Computed values

We ran optB88-vdW//r2SCAN+rVV10 on the reaction C2H5* → C2H4 + H* at a full inhibitor layer of iodoethane (bound by EtI → C2H5* + I*; 1.7 per nm²) on clean TiN(100) (1.78 nm² supercell) (remark: r2SCAN+rVV10 missed its lab check on layers' densities and losses) and found that its Ea is 1.20 eV, its E_rxn, adsorbed final state is 0.84 eV, its reaction energy with products at infinite separation is 1.63 eV and its desorption energy E_des of the gas-phase product is 0.79 eV. When the reaction O-H* + Ru(acac)3 → O-Ru(acac)2* + Hacac (Ru(acac)3 = tris(acetylacetonato)ruthenium) on amorphous HfO2 with 6.7 OH per nm² (2.39 nm² cell) is calculated with rev-vdW-DF2//r2SCAN+rVV10 (remark: r2SCAN+rVV10 missed its lab check on barriers; one patch of a glass that a learned potential made), the barrier height measured from the adsorbed state is 1.30 eV and the transition-state energy relative to the separated reactants is 0.11 eV. When the reaction [C2H3O2]* + Ru(acac)2(CO)2 → [C2H3O2]Ru(acac)2(CO)* + CO (Ru(acac)2(CO)2 = bis(acetylacetonato)dicarbonylruthenium) at a full inhibitor layer of acetic acid (bound by AcOH + OH* → C2H3O2* + H2O; 0.7 per nm²) on amorphous SiO2 with a methylated surface, used as a model of SiOCH, having 2.8 Si-CH3 and 1.4 OH per square nanometer (1.45 nm² supercell) is calculated with r2SCAN+rVV10 (remark: not checked against measurements; crowded by its periodic images; one patch of a glass that a learned potential made; the slab may have a lower form), the barrier height measured from the adsorbed state is 2.91 eV. When the reaction C9H22NO3Si* → C9H21NO3Si + H* at a full inhibitor layer of (3-aminopropyl)triethoxysilane (bound by APTES → SiC9H22NO3* + ½ H2; 1.3 per nm²) on clean (0001) facet of Ru (1.57 nm² supercell) is calculated with rev-vdW-DF2//r2SCAN+rVV10 (remark: r2SCAN+rVV10 missed its lab check on layers' densities and losses), the Ea is 0.49 eV, the E_rxn, adsorbed final state is -0.32 eV, the reaction energy with products at infinite separation is 2.78 eV and the desorption energy E_des of the gas-phase product is 3.09 eV.